Relaxed structures from a DFT study of interstitial H in amorphous In-Ga-Mg oxide (In:Ga:Mg = 1:1:1)

They can include metastable forms and reference structures, such as a clean host or a free molecule. Learned potentials proposed many of the starting structures, and made any amorphous part.

A periodic cell (Ga22HIn22Mg22O88, charge -1), relaxed in HSE06:
155
Lattice="12.5103 0 0 0 12.5103 0 0 0 12.5103" pbc="T T T"
O 2.663 12.198 0.138
O 12.469 4.811 0.2
O 6.994 7.207 0.178
Ga 12.005 3.055 0.323
Ga 9.23 10.209 0.346
O 10.165 2.838 0.386
O 2.346 2.934 0.402
O 10.274 8.646 0.432
Mg 6.851 2.151 0.665
O 7.265 4.25 0.686
H 7.761 9.735 0.707
O 5.83 0.338 0.889
Mg 9.341 1.064 1.041
In 2.817 8.059 1.062
O 0.481 7.992 1.152
O 4.869 8.573 1.166
O 9.805 11.696 1.207
O 9.847 6.026 1.273
In 5.823 10.715 1.348
O 5.11 2.896 1.356
In 9.182 4.171 1.85
Mg 0.334 6.035 1.792
O 0.047 2.118 1.861
O 2.399 6.289 1.946
Mg 6.668 8.014 2.028
Mg 1.882 12.009 2.049
O 2.369 9.766 2.138
O 0.19 11.238 2.073
O 8.15 2.142 2.152
Mg 1.819 2.833 2.286
In 6.003 4.698 2.285
In 4.683 1.102 2.421
Mg 10.337 7.72 2.39
Ga 11.014 11.345 2.556
Mg 0.461 9.343 2.78
O 2.711 1.212 2.93
O 6.735 9.826 2.925
O 4.552 11.49 2.887
O 8.506 7.8 3.112
O 5.955 6.612 3.195
O 10.934 9.607 3.26
Ga 11.596 1.952 3.437
O 10.54 3.453 3.405
O 11.825 6.797 3.359
O 1.483 4.319 3.54
O 4.311 4.451 3.49
O 7.751 4.563 3.48
Ga 2.84 5.572 3.533
O 10.606 0.368 3.566
Ga 3.345 10.249 3.577
Ga 7.535 1.841 3.833
O 7.533 12.498 3.844
O 5.701 2.102 3.997
Ga 7.939 6.312 4.037
O 2.084 11.474 4.239
Mg 6.076 11.282 4.26
Mg 7.865 9.169 4.497
O 3.945 9.058 4.754
Ga 4.758 3.392 4.9
O 0.908 9.13 4.886
O 0.099 1.977 5
Ga 11.32 6.408 5.039
In 2.897 0.669 5.105
O 3.149 6.487 5.085
In 5.167 7.335 5.063
In 9.135 12.41 5.11
O 9.462 5.899 5.172
Mg 11.218 9.508 5.211
O 8.58 2.222 5.282
In 9.901 3.86 5.337
O 3.163 2.65 5.522
In 1.116 3.738 5.503
O 7.2 7.238 5.472
O 6.463 9.964 5.602
O 4.659 12.128 5.556
O 9.299 10.374 5.738
Ga 1.235 10.815 5.792
O 11.891 4.841 5.864
In 2.336 8.145 6.124
O 11.164 7.827 6.201
O 11.984 11.061 6.223
Mg 4.66 9.998 6.432
O 5.35 4.069 6.45
Mg 12.209 0.922 6.628
O 1.591 0.136 6.715
O 7.391 0.187 6.801
O 10.247 0.558 6.756
Mg 8.626 6.865 6.837
O 2.637 10.183 6.907
Ga 5.583 0.171 7.075
O 4.616 7.966 7.065
Mg 7.516 10.489 7.114
O 2.138 4.257 7.249
Mg 3.744 3.144 7.447
O 9.719 3.591 7.385
In 8.647 1.768 7.578
In 10.428 11.144 7.632
O 1.287 7.387 7.842
O 7.98 8.524 7.812
O 4.375 1.263 7.943
O 5.521 10.97 7.931
Ga 6.341 4.236 8.021
O 7.268 5.813 8.117
O 12.132 2.329 8.23
O 9.945 6.261 8.161
In 11.627 7.419 8.216
Ga 1.605 5.573 8.302
Ga 11.175 3.947 8.441
In 6.152 7.677 8.41
In 2.525 11.782 8.414
O 6.972 2.611 8.518
O 8.62 11.09 8.646
O 12.411 5.302 8.896
O 10.995 9.358 8.898
O 4.714 4.03 9.047
O 11.604 12.005 9.247
Mg 5.404 1.871 9.527
Ga 8.872 5.73 9.541
O 1.472 10.008 9.467
O 9.504 1.483 9.556
In 8.779 9.163 9.649
O 1.529 0.591 9.743
Ga 12.243 1.193 9.659
O 2.533 6.034 9.82
Ga 5.546 10.901 9.785
O 6.418 9.245 9.928
Ga 12.218 10.398 9.886
Mg 1.779 7.935 9.958
O 3.752 11.441 10.063
O 6.259 0.085 10.184
O 10.455 4.394 10.169
Ga 4.195 5.413 10.155
O 5.419 6.79 10.215
In 8.361 12.434 10.341
O 7.824 4.589 10.532
O 8.975 7.294 10.557
O 12.409 7.466 10.717
Mg 12.021 5.502 10.921
In 9.096 2.991 10.978
O 9.145 10.65 11.109
O 4.217 1.881 11.184
O 12.48 1.973 11.358
In 2.316 10.55 11.408
O 2.93 8.555 11.525
In 2.036 1.385 11.561
Mg 4.782 0.009 11.722
In 5.49 8.396 11.672
O 0.068 10.227 11.679
Mg 6.61 5.466 11.78
O 4.647 4.893 11.867
O 5.301 10.568 11.875
O 8.159 1.344 11.952
Ga 12.034 8.539 12.219
Ga 4.059 3.284 12.421
Mg 8.952 7.125 12.488

A periodic cell (Ga22In22Mg22O88), relaxed in r2SCAN:
154
Lattice="12.5103 0 0 0 12.5103 0 0 0 12.5103" pbc="T T T"
Mg 8.923 7.114 0.007
Ga 10.005 10.355 0.032
O 6.971 7.238 0.189
O 2.496 12.126 0.156
O 12.463 4.782 0.251
O 10.15 2.832 0.431
O 2.315 2.911 0.39
Ga 11.989 3.024 0.352
O 10.205 8.572 0.583
Mg 6.837 2.207 0.671
O 7.231 4.281 0.702
O 5.83 0.366 0.831
Mg 9.317 1.067 1.08
O 0.549 7.942 1.092
In 2.877 8.026 1.089
O 4.907 8.665 1.205
In 5.804 10.752 1.237
O 9.906 11.741 1.169
O 9.817 6.034 1.342
O 5.076 2.901 1.362
Mg 0.345 5.999 1.838
O 0.044 2.041 1.863
In 9.129 4.178 1.884
O 2.413 6.283 1.982
Mg 6.673 8.041 2.058
O 2.341 9.732 2.139
Mg 1.668 11.897 2.057
O 8.121 2.156 2.163
Mg 1.801 2.833 2.28
In 5.942 4.749 2.274
O 0.034 10.928 2.286
In 4.648 1.084 2.372
Mg 10.177 7.696 2.469
O 7.063 9.967 2.575
Ga 10.865 11.304 2.702
O 2.668 1.174 2.877
Mg 0.495 9.07 2.884
O 4.618 11.453 2.867
O 5.858 6.662 3.182
O 8.371 7.738 3.226
Ga 11.566 1.987 3.43
O 10.558 3.522 3.382
O 11.874 7.062 3.377
O 1.419 4.36 3.5
O 4.275 4.442 3.506
O 7.67 4.536 3.513
O 10.35 9.694 3.495
Ga 3.352 10.262 3.538
O 10.568 0.414 3.589
Ga 2.823 5.583 3.587
Ga 7.519 1.866 3.849
O 7.594 12.507 3.862
O 5.668 2.04 4.006
Mg 8.292 9.519 4.135
Ga 7.813 6.266 4.157
Mg 6.149 11.268 4.162
O 2.091 11.475 4.21
O 3.922 9.09 4.754
Ga 4.782 3.387 4.892
In 2.954 0.69 5.003
O 0.039 2.043 4.997
O 0.866 9.164 4.954
O 9.482 5.966 5.149
O 3.09 6.51 5.137
Ga 11.333 6.523 5.056
In 5.132 7.346 5.078
In 9.151 0.017 5.206
O 8.599 2.265 5.28
In 9.929 3.915 5.332
Mg 11.197 9.6 5.327
O 6.612 9.842 5.375
O 3.155 2.672 5.493
In 1.108 3.772 5.494
O 4.716 12.096 5.516
O 6.966 6.724 5.719
O 11.905 4.934 5.838
Ga 1.253 10.878 5.807
O 9.34 10.496 5.906
In 2.346 8.212 6.218
O 11.155 7.893 6.265
O 12.016 11.184 6.263
Mg 4.709 10.033 6.353
O 5.36 3.979 6.48
O 1.624 0.277 6.608
Mg 12.223 0.958 6.608
O 7.466 0.241 6.801
O 10.282 0.634 6.851
Mg 8.604 6.808 6.867
Ga 5.669 0.188 7
O 2.633 10.301 6.975
Mg 7.593 10.379 7.017
O 4.561 8.055 7.082
O 2.148 4.29 7.232
Mg 3.727 3.157 7.421
O 9.702 3.658 7.389
In 8.69 1.823 7.644
In 10.442 11.207 7.72
O 7.95 8.491 7.802
O 5.675 10.952 7.795
O 4.368 1.207 7.905
O 1.302 7.441 7.931
Ga 6.361 4.229 8.022
O 12.124 2.379 8.208
O 7.301 5.777 8.233
O 9.954 6.245 8.189
Ga 1.611 5.598 8.295
In 11.618 7.439 8.28
In 2.711 12.165 8.268
Ga 11.172 4.001 8.43
In 6.12 7.618 8.374
O 6.986 2.606 8.555
O 8.602 11.067 8.728
O 12.422 5.321 8.895
O 10.977 9.386 8.932
O 4.713 3.977 9.05
O 11.636 12.017 9.338
Mg 5.392 1.922 9.504
O 1.564 0.753 9.644
Ga 12.22 1.249 9.644
O 9.561 1.45 9.61
Ga 8.878 5.715 9.576
Ga 5.583 10.907 9.63
In 8.699 9.144 9.681
O 2.516 5.97 9.857
O 6.33 9.23 9.919
O 3.807 11.495 9.872
O 1.393 9.851 9.975
Ga 12.182 10.393 9.991
O 6.259 0.085 10.121
Mg 1.776 7.858 10.076
O 10.485 4.374 10.187
Ga 4.19 5.367 10.16
O 5.455 6.712 10.204
In 8.344 12.421 10.394
O 7.86 4.576 10.604
O 8.994 7.293 10.588
O 12.383 7.383 10.753
Mg 12.062 5.417 10.935
In 9.132 2.978 11.016
O 4.211 1.882 11.165
O 12.442 1.943 11.378
In 2.788 10.489 11.41
O 8.658 10.528 11.354
O 3.136 8.393 11.526
Mg 4.918 0.097 11.624
In 1.999 1.34 11.565
In 5.438 8.342 11.653
Mg 6.593 5.475 11.77
O 11.714 10.174 11.753
O 5.043 10.606 11.823
O 4.629 4.891 11.892
O 8.133 1.344 11.974
Ga 11.942 8.366 12.253
Ga 4.025 3.279 12.419

A periodic cell (Ga22HIn22Mg22O88, charge +1), relaxed in r2SCAN:
155
Lattice="12.5103 0 0 0 12.5103 0 0 0 12.5103" pbc="T T T"
O 7.092 6.942 0.24
O 12.488 4.744 0.274
In 1.478 10.494 0.266
O 2.564 12.34 0.298
O 2.325 2.92 0.377
Ga 12.063 2.979 0.383
Ga 9.126 10.15 0.402
O 10.228 2.753 0.472
O 10.07 8.538 0.482
Mg 6.852 2.087 0.622
O 7.303 4.151 0.683
O 5.72 0.275 0.767
O 7.446 9.651 1.005
Mg 9.37 0.979 1.059
In 3.075 7.917 1.071
O 0.243 7.884 1.172
O 5.053 8.568 1.194
O 9.812 11.598 1.248
O 5.109 2.853 1.312
In 5.753 10.74 1.281
O 9.877 5.978 1.414
O 0.282 11.442 1.707
Mg 0.279 5.963 1.842
O 0.25 2.027 1.937
In 9.198 4.079 1.88
Mg 6.874 7.921 1.944
O 2.389 6.274 1.988
Mg 1.489 0.33 2.072
O 8.151 2.075 2.13
O 2.258 9.524 2.165
Mg 1.962 3.083 2.301
In 6.018 4.664 2.259
In 4.635 1.063 2.358
Mg 10.326 7.72 2.415
Ga 11.165 11.26 2.454
O 4.701 11.378 2.95
Mg 0.467 8.716 3.026
O 2.771 1.436 3.059
O 6.025 6.625 3.179
O 8.487 7.918 3.232
O 11.125 9.597 3.242
O 10.642 3.43 3.402
O 10.807 0.292 3.51
Ga 11.699 1.946 3.495
O 4.304 4.397 3.456
O 7.76 4.529 3.495
O 11.92 6.906 3.479
Ga 3.208 10.331 3.518
O 1.432 4.439 3.606
Ga 2.879 5.596 3.604
O 7.641 12.388 3.712
Ga 7.545 1.76 3.801
O 5.708 1.985 3.996
Ga 7.93 6.29 4.047
O 1.996 11.574 4.186
Mg 6.071 11.596 4.464
O 3.896 9.122 4.675
Ga 4.814 3.354 4.894
Mg 8.075 8.992 4.898
O 0.219 1.973 5.04
In 5.206 7.441 5.028
O 0.922 9.092 4.959
In 9.276 12.383 5.004
O 9.491 5.885 5.131
Ga 11.342 6.412 5.136
O 3.239 6.513 5.119
In 2.81 0.754 5.201
O 8.667 2.12 5.192
Mg 11.288 9.493 5.241
In 9.898 3.831 5.316
O 6.478 9.954 5.365
O 7.229 7.179 5.533
O 3.184 2.737 5.573
In 1.16 3.795 5.598
O 4.577 12.175 5.594
O 9.33 10.359 5.74
Ga 1.248 10.836 5.803
O 11.873 4.824 5.957
In 2.386 8.149 6.202
O 11.988 11.041 6.227
O 11.057 7.836 6.268
Mg 4.615 10.072 6.345
O 5.475 4.056 6.417
O 7.344 0.191 6.634
O 10.274 0.542 6.73
Mg 12.24 0.969 6.694
O 1.56 0.098 6.769
Mg 8.697 6.78 6.878
O 2.644 10.18 6.908
O 4.654 8.057 7.035
Ga 5.553 0.267 7.082
Mg 7.489 10.585 7.053
O 2.222 4.376 7.305
O 9.646 3.598 7.363
Mg 3.815 3.254 7.468
In 8.682 1.714 7.556
In 10.442 11.124 7.635
O 7.985 8.548 7.719
O 1.261 7.404 7.837
O 5.616 10.978 7.784
O 4.472 1.429 7.92
Ga 6.43 4.207 8.024
O 7.334 5.808 8.145
O 12.062 2.386 8.206
O 10.031 6.152 8.19
In 11.656 7.431 8.309
Ga 11.15 4.057 8.373
Ga 1.661 5.66 8.392
In 6.176 7.671 8.385
O 7.052 2.572 8.559
O 8.598 11.142 8.611
In 2.28 11.602 8.571
O 10.892 9.338 8.941
O 12.481 5.277 8.956
O 4.796 4.135 9.054
O 11.498 11.983 9.303
O 1.268 9.926 9.426
Mg 5.448 1.865 9.549
O 9.647 1.447 9.578
Ga 8.879 5.685 9.554
In 8.772 9.178 9.594
Ga 5.487 10.95 9.604
O 1.362 0.651 9.661
Ga 12.022 1.238 9.657
O 2.598 6.224 9.896
O 6.442 9.34 9.905
O 3.784 11.547 9.94
Ga 12.123 10.392 9.955
O 6.257 0.039 10.215
O 10.476 4.394 10.193
Ga 4.242 5.501 10.171
Mg 1.75 8.129 10.151
O 5.522 6.838 10.264
In 8.372 12.417 10.34
O 7.855 4.51 10.536
O 8.877 7.282 10.537
O 12.32 7.394 10.718
Mg 12.095 5.392 10.94
In 9.181 2.947 11.005
O 4.169 1.887 11.123
O 8.919 10.574 11.175
In 1.986 1.382 11.44
O 12.412 1.949 11.384
Mg 4.566 12.477 11.601
In 6.011 8.383 11.715
Mg 6.612 5.312 11.761
O 2.59 8.912 11.835
H 4.04 10.029 11.766
O 12.153 10.131 11.771
O 4.942 10.434 11.848
O 4.636 4.903 11.888
O 8.206 1.298 11.956
Ga 11.799 8.357 12.22
Ga 4.037 3.265 12.378
Mg 9.018 6.914 12.459

A periodic cell (Ga22HIn22Mg22O88, charge +1), relaxed in HSE06:
155
Lattice="12.5103 0 0 0 12.5103 0 0 0 12.5103" pbc="T T T"
O 7.079 6.964 0.217
O 12.492 4.733 0.266
In 1.465 10.486 0.298
O 2.547 12.319 0.321
O 2.355 2.912 0.388
Ga 12.066 2.969 0.374
Ga 9.106 10.163 0.418
O 10.231 2.75 0.457
O 10.058 8.552 0.478
Mg 6.859 2.096 0.641
O 7.296 4.16 0.696
O 5.717 0.275 0.778
Mg 9.363 0.988 1.051
In 3.081 7.934 1.096
O 7.45 9.681 1.081
O 0.222 7.902 1.181
O 5.052 8.564 1.169
O 9.822 11.612 1.241
O 5.117 2.856 1.315
In 5.745 10.74 1.28
O 9.866 5.977 1.39
O 0.279 11.436 1.732
Mg 0.284 5.981 1.816
O 0.246 2.024 1.941
In 9.205 4.083 1.874
Mg 6.877 7.924 1.935
O 2.385 6.293 1.985
Mg 1.486 0.325 2.077
O 8.161 2.083 2.138
O 2.26 9.526 2.183
Mg 1.963 3.061 2.303
In 6.03 4.666 2.274
In 4.641 1.069 2.359
Mg 10.325 7.717 2.401
Ga 11.156 11.267 2.465
O 4.706 11.375 2.944
Mg 0.447 8.721 3.036
O 2.779 1.417 3.059
O 6.026 6.635 3.171
O 8.495 7.91 3.231
O 11.114 9.609 3.254
O 10.624 3.415 3.402
O 10.807 0.286 3.535
Ga 11.69 1.941 3.497
O 4.315 4.41 3.452
O 7.766 4.545 3.477
O 11.909 6.907 3.459
Ga 3.213 10.338 3.529
O 1.46 4.425 3.598
Ga 2.884 5.597 3.588
O 7.648 12.416 3.744
Ga 7.558 1.782 3.813
O 5.716 2.004 3.982
Ga 7.937 6.295 4.048
O 2.007 11.571 4.212
Mg 6.079 11.592 4.453
O 3.912 9.125 4.669
Ga 4.797 3.349 4.883
Mg 8.082 9 4.888
In 5.208 7.439 5.017
O 0.924 9.095 4.962
In 9.273 12.395 5.026
O 0.196 1.984 5.051
O 9.482 5.873 5.139
Ga 11.327 6.421 5.112
O 3.244 6.532 5.09
In 2.821 0.738 5.22
O 8.667 2.152 5.21
Mg 11.27 9.509 5.25
In 9.933 3.835 5.329
O 6.495 9.965 5.359
O 7.227 7.189 5.522
O 3.176 2.72 5.56
In 1.156 3.794 5.575
O 4.596 12.185 5.585
O 9.331 10.373 5.744
Ga 1.246 10.827 5.814
O 11.887 4.838 5.892
O 11.033 7.84 6.242
In 2.39 8.146 6.186
Mg 4.634 10.062 6.334
O 11.992 11.027 6.261
O 5.438 4.078 6.396
O 7.36 0.203 6.662
O 10.273 0.546 6.737
Mg 12.24 0.958 6.691
O 1.566 0.082 6.784
Mg 8.683 6.794 6.878
O 2.654 10.167 6.903
O 4.665 8.052 7.018
Mg 7.505 10.585 7.049
Ga 5.566 0.268 7.074
O 2.19 4.354 7.294
O 9.713 3.58 7.371
Mg 3.797 3.254 7.453
In 8.669 1.738 7.558
O 7.971 8.551 7.73
In 10.444 11.149 7.655
O 1.219 7.361 7.757
O 5.626 10.98 7.769
O 4.482 1.435 7.9
Ga 6.386 4.232 7.996
O 7.31 5.818 8.146
O 12.094 2.331 8.249
O 10.001 6.197 8.205
In 11.64 7.433 8.265
Ga 11.171 3.977 8.441
Ga 1.633 5.65 8.373
In 6.168 7.684 8.377
O 7.027 2.615 8.525
O 8.61 11.12 8.622
In 2.302 11.554 8.575
O 10.897 9.336 8.939
O 4.762 4.156 9.03
O 12.462 5.258 8.955
O 11.522 11.984 9.331
O 1.273 9.889 9.412
Mg 5.447 1.878 9.525
Ga 8.857 5.706 9.548
O 9.522 1.442 9.554
In 8.773 9.176 9.595
Ga 5.501 10.942 9.582
O 1.451 0.609 9.699
Ga 12.164 1.188 9.679
O 2.574 6.231 9.869
O 6.432 9.337 9.909
Ga 12.136 10.37 9.948
O 3.806 11.52 9.932
O 6.255 0.039 10.196
O 10.486 4.355 10.207
Ga 4.218 5.512 10.156
O 5.475 6.866 10.237
Mg 1.729 8.115 10.211
In 8.352 12.407 10.348
O 8.866 7.294 10.539
O 7.874 4.528 10.555
O 12.314 7.388 10.741
Mg 12.079 5.396 10.941
In 9.159 2.935 10.993
O 4.191 1.886 11.127
O 8.87 10.568 11.189
O 12.467 1.918 11.401
In 2.035 1.36 11.483
Mg 4.627 12.481 11.575
In 5.971 8.37 11.695
Mg 6.614 5.307 11.773
H 4.043 10.062 11.775
O 12.173 10.123 11.763
O 4.639 4.899 11.859
O 2.574 8.912 11.869
O 4.948 10.44 11.857
O 8.194 1.301 11.964
Ga 11.786 8.363 12.226
Ga 4.059 3.268 12.378
Mg 9.004 6.929 12.454

A periodic cell (Ga22HIn22Mg22O88, charge +1), relaxed in r2SCAN:
155
Lattice="12.5103 0 0 0 12.5103 0 0 0 12.5103" pbc="T T T"
O 6.982 7.208 0.097
O 2.583 12.236 0.102
O 12.419 4.829 0.278
O 2.268 2.919 0.371
O 10.126 2.869 0.415
Ga 11.973 3.064 0.357
O 10.199 8.663 0.537
Mg 6.807 2.188 0.646
Ga 9.09 10.207 0.558
O 7.22 4.247 0.702
O 5.763 0.352 0.773
Mg 9.34 1.083 0.996
In 2.883 8.04 1.091
O 9.881 11.746 1.133
O 0.55 7.944 1.184
O 4.957 8.703 1.218
In 5.799 10.761 1.16
O 5.044 2.891 1.375
O 9.715 6.08 1.368
O 7.588 9.854 1.608
O 0.031 2.057 1.852
In 9.129 4.18 1.874
Mg 0.358 6.018 1.872
Mg 6.747 7.973 1.92
O 2.478 6.278 1.991
Mg 1.708 11.93 2.011
O 8.115 2.111 2.118
O 2.438 9.83 2.062
In 4.622 1.056 2.346
Mg 1.794 2.801 2.268
In 5.97 4.715 2.293
O 0.099 10.978 2.337
Mg 10.154 7.713 2.474
Ga 10.907 11.331 2.61
Mg 0.569 9.134 2.837
O 2.667 1.148 2.9
O 4.838 11.408 2.947
O 5.888 6.66 3.127
O 8.322 7.853 3.266
Ga 11.607 1.999 3.448
O 10.562 3.511 3.39
O 11.804 6.988 3.396
O 10.317 9.746 3.429
O 1.472 4.329 3.503
O 7.717 4.551 3.526
Ga 3.46 10.264 3.501
O 10.651 0.409 3.582
O 4.37 4.386 3.595
Ga 2.898 5.518 3.571
Ga 7.588 1.722 3.789
O 7.735 12.344 3.792
O 5.725 1.861 4.014
Ga 7.806 6.313 4.136
Mg 8.312 9.637 4.168
O 2.175 11.444 4.2
Mg 6.09 11.654 4.49
O 3.917 9.051 4.723
O 0.854 9.091 4.839
Ga 4.868 3.243 4.921
O 0.159 2.01 4.985
In 5.121 7.323 5.048
In 2.823 0.694 5.093
O 9.453 5.975 5.147
O 3.112 6.451 5.127
Ga 11.311 6.474 5.081
O 8.637 2.148 5.228
Mg 11.178 9.515 5.25
In 9.291 12.477 5.17
In 9.817 3.912 5.291
O 6.595 9.968 5.271
In 1.118 3.805 5.504
O 3.214 2.636 5.572
O 6.95 6.737 5.705
Ga 1.208 10.792 5.682
O 4.614 12.179 5.707
O 11.867 4.882 5.883
O 9.326 10.455 5.89
In 2.299 8.128 6.148
O 11.996 11.009 6.244
O 11.147 7.866 6.277
Mg 4.633 10.01 6.376
O 5.483 3.811 6.51
O 1.536 0.145 6.677
Mg 12.248 1.066 6.68
O 7.409 0.227 6.758
O 10.331 0.573 6.865
Mg 8.599 6.811 6.859
O 2.554 10.16 6.878
Mg 7.578 10.379 7.009
O 4.571 8.044 7.055
Ga 5.656 0.134 7.179
O 2.163 4.312 7.239
O 9.632 3.622 7.347
Mg 3.773 3.248 7.463
In 8.738 1.746 7.636
In 10.472 11.112 7.712
O 7.95 8.5 7.791
O 1.279 7.42 7.899
O 5.644 10.895 7.851
Ga 6.459 4.199 8.043
O 4.477 1.33 8.117
O 9.979 6.158 8.142
O 12.052 2.442 8.219
O 7.32 5.79 8.22
Ga 1.59 5.597 8.312
In 11.594 7.437 8.301
Ga 11.112 4.106 8.364
In 6.113 7.627 8.365
In 2.072 11.599 8.428
O 7.115 2.589 8.638
H 3.928 0.76 8.692
O 8.61 11.09 8.705
O 12.41 5.356 8.935
O 10.935 9.347 9.037
O 4.801 4.013 9.065
O 11.657 11.941 9.299
O 1.4 0.729 9.614
Ga 8.868 5.706 9.56
O 1.424 9.925 9.609
Ga 11.962 1.27 9.659
O 9.72 1.402 9.655
Mg 5.567 2.054 9.699
In 8.663 9.163 9.697
Ga 5.467 10.895 9.715
O 3.672 11.591 9.814
O 2.52 5.982 9.852
O 6.317 9.234 9.912
Mg 1.756 7.869 10.035
O 6.205 0.084 10.139
Ga 12.157 10.347 10.075
O 10.44 4.426 10.166
Ga 4.193 5.383 10.162
O 5.424 6.743 10.192
In 8.323 12.402 10.391
O 9.021 7.288 10.531
O 7.82 4.562 10.579
O 12.387 7.47 10.813
In 9.135 2.993 10.982
Mg 12.023 5.492 10.964
O 4.185 1.944 11.148
O 8.622 10.534 11.34
O 12.36 1.992 11.367
In 2.526 10.516 11.426
In 1.912 1.405 11.473
O 3.028 8.46 11.531
Mg 4.693 0.09 11.62
In 5.416 8.357 11.629
O 4.937 10.591 11.745
Mg 6.582 5.45 11.772
O 0.045 10.23 11.842
O 8.104 1.372 11.911
O 4.616 4.9 11.898
Ga 12 8.536 12.332
Ga 3.983 3.299 12.436
Mg 8.957 7.112 12.447

A periodic cell (Ga22HIn22Mg22O88, charge +1), relaxed in HSE06:
155
Lattice="12.5103 0 0 0 12.5103 0 0 0 12.5103" pbc="T T T"
O 6.954 7.169 0.115
O 2.548 12.163 0.137
O 12.426 4.806 0.246
Ga 11.99 3.039 0.339
O 10.146 2.834 0.395
O 2.326 2.895 0.409
Ga 9.079 10.197 0.543
O 10.123 8.62 0.568
Mg 6.833 2.197 0.683
O 7.223 4.244 0.705
O 5.796 0.344 0.836
Mg 9.328 1.066 1.01
O 0.525 7.975 1.135
In 2.86 8.053 1.092
O 4.94 8.701 1.196
In 5.786 10.75 1.196
O 9.843 11.728 1.166
O 5.074 2.882 1.395
O 9.725 6.045 1.364
O 7.562 9.834 1.571
Mg 0.327 6.053 1.804
O 0.038 2.062 1.855
In 9.141 4.158 1.877
Mg 6.734 7.969 1.925
O 2.42 6.313 1.999
Mg 1.706 11.867 2.038
O 8.143 2.13 2.143
O 2.433 9.798 2.115
Mg 1.805 2.772 2.292
In 5.98 4.731 2.291
In 4.639 1.059 2.379
O 0.088 10.951 2.385
Mg 10.129 7.705 2.458
Ga 10.894 11.316 2.619
O 2.688 1.12 2.917
Mg 0.537 9.09 2.852
O 4.834 11.394 2.967
O 5.872 6.664 3.129
O 8.312 7.84 3.259
Ga 11.602 1.986 3.443
O 10.554 3.491 3.397
O 11.803 7.025 3.358
O 10.3 9.74 3.449
O 1.494 4.296 3.516
O 7.709 4.562 3.505
Ga 3.461 10.253 3.536
O 10.647 0.4 3.588
O 4.35 4.407 3.553
Ga 2.871 5.525 3.554
Ga 7.586 1.782 3.817
O 7.713 12.41 3.814
O 5.721 1.914 4.025
Ga 7.812 6.305 4.138
Mg 8.333 9.595 4.208
O 2.185 11.437 4.231
Mg 6.107 11.64 4.495
O 3.94 9.043 4.747
Ga 4.822 3.282 4.899
O 0.865 9.078 4.861
O 0.14 2.005 4.992
Ga 11.305 6.502 5.039
In 2.837 0.679 5.119
O 9.455 5.972 5.144
O 3.105 6.463 5.107
In 5.112 7.29 5.055
In 9.27 12.495 5.168
O 8.637 2.202 5.253
In 9.88 3.924 5.314
Mg 11.168 9.546 5.258
O 6.63 9.97 5.269
In 1.1 3.793 5.495
O 3.196 2.629 5.564
O 6.953 6.747 5.692
Ga 1.212 10.774 5.69
O 4.627 12.177 5.703
O 11.882 4.912 5.803
O 9.338 10.477 5.895
O 11.145 7.878 6.245
In 2.303 8.116 6.154
O 12 11.058 6.218
Mg 4.661 9.986 6.379
O 5.391 3.953 6.464
Mg 12.24 0.991 6.644
O 1.562 0.127 6.711
O 7.412 0.239 6.759
O 10.311 0.59 6.85
Mg 8.577 6.822 6.863
O 2.538 10.13 6.903
Mg 7.599 10.386 7.009
O 4.582 8.029 7.059
Ga 5.663 0.14 7.17
O 2.123 4.33 7.225
Mg 3.741 3.293 7.434
O 9.711 3.616 7.36
In 8.708 1.779 7.621
In 10.48 11.158 7.706
O 7.929 8.509 7.802
O 5.682 10.893 7.822
O 1.256 7.425 7.9
Ga 6.39 4.248 7.992
O 4.472 1.36 8.073
O 12.117 2.392 8.225
O 7.289 5.805 8.224
O 9.936 6.231 8.166
Ga 1.565 5.607 8.318
In 11.579 7.446 8.259
Ga 11.146 4.01 8.438
In 6.107 7.639 8.381
In 2.071 11.546 8.446
O 7.032 2.631 8.52
H 3.835 0.846 8.594
O 8.642 11.073 8.708
O 12.382 5.342 8.919
O 4.752 4.037 9.05
O 10.955 9.377 8.98
O 11.816 11.983 9.21
O 1.619 0.764 9.634
Ga 12.276 1.25 9.639
O 9.53 1.412 9.601
Mg 5.545 2.087 9.648
Ga 8.852 5.713 9.56
In 8.69 9.157 9.687
O 1.419 9.954 9.745
Ga 5.506 10.889 9.671
O 3.719 11.506 9.752
O 2.491 5.992 9.858
O 6.304 9.231 9.93
O 6.224 0.086 10.095
Mg 1.718 7.872 10.089
Ga 12.122 10.368 10.084
O 10.447 4.388 10.181
Ga 4.165 5.397 10.166
O 5.397 6.752 10.189
In 8.321 12.394 10.391
O 7.832 4.547 10.573
O 8.977 7.289 10.552
O 12.354 7.468 10.817
In 9.12 2.963 10.983
Mg 12.001 5.499 10.955
O 4.252 1.928 11.181
O 8.617 10.53 11.325
O 12.464 1.951 11.369
In 2.738 10.523 11.4
O 3.05 8.455 11.545
Mg 4.889 0.126 11.622
In 2.005 1.36 11.561
In 5.441 8.335 11.641
Mg 6.584 5.42 11.766
O 4.969 10.631 11.766
O 8.091 1.354 11.941
O 4.618 4.89 11.883
O 12.164 10.276 11.852
Ga 11.91 8.545 12.319
Ga 4.029 3.292 12.457
Mg 8.923 7.08 12.467
